First-principles data

* ZrRhGe₂ in Pbam: r2SCAN number of electrons in occupied 4p states per Ge atom 2.8, mean energy of the filled germanium 4p states measured from the Fermi level -3.81 eV
* TiCoPdGa in F-43m: r2SCAN E_f -0.56 eV atom⁻¹
* FeRuP₂ in Pmc2₁: r2SCAN theoretical bandgap energy 0.00 eV
* LaSn₂S₄ in Cmcm: r2SCAN+rVV10 mean atomic volume 24.3 Å^3/atom
* MoCoNi₂ in I4̄m2: r2SCAN ħω_p 3.90 eV, Fermi-surface rms average of v_F 3.24 ×10⁵ m/s, ρλ 11.5 ×10⁻¹⁶ Ω m², min. plasma freq. 2.75 eV, ω_p,max 4.36 eV, resistivity–mean free path product along the best axis 9.55 ×10⁻¹⁶ Ω m²
* KZnInBr4 in P21/m: HSE06 theoretical minimum direct energy gap 4.23 eV, bandgap calculated with spin–orbit coupling (SOC) 3.96 eV
* BaCa₂MgAg₄ in R3̄m: r2SCAN unscreened intraband plasma energy 3.90 eV, minimum principal-axis bare plasma energy ħω_p,min 3.60 eV, lowest volume plasmon energy E_p 7.63 eV, plasmonic FOM (−Re ε/Im ε) at 633 nm 0.82, solar absorptance of an opaque sample 28 %, luminous transmittance of a 10 nm thick film 37 %
* TaZn₃Ga₃ in R3̄m: r2SCAN Zn NQCC (absolute value) 24.9 MHz, max. NQR freq. (Zn) 7.12 MHz, EFG tensor eigenvalue V_zz for Ga -10.6 ×10²¹ V/m², EFG asymmetry parameter η at the Ga site 0.33, Ga NQCC (absolute value) 44.0 MHz, max. NQR freq. (Ga) 22.4 MHz